crystal; space group; case; method; result
ScRhIn5; P4/mmm; +1% uniaxial strain along [100]; HSE; DOS near EF (about ±0.2 eV) 0.254 states/eV per atom
TiNb3Ga4; Pmm2; +2% biaxial strain in the (001) plane; r²SCAN; "DOS near EF (about ±0.2 eV) 0.425 states/eV per atom; strain-induced change in total energy 11.91 meV/atom; average in-plane normal stress (+ tensile, − compressive) 5.631 GPa"
Mn8Sn; I4/mmm; -; GGA-PBEsol; "DOS near EF (about ±0.2 eV) 1.144 states/eV per atom; Voigt–Reuss–Hill shear modulus 113.4 GPa; Hill-averaged Young's modulus 295.3 GPa; second-order elastic constant C11 391.3 GPa; second-order elastic constant C12 153.3 GPa; second-order elastic constant C13 201.1 GPa"
H5 Sc1 Sn1; Immm, No. 71; -; HSE; DOS near EF (about ±0.2 eV) 0.094 states/eV per atom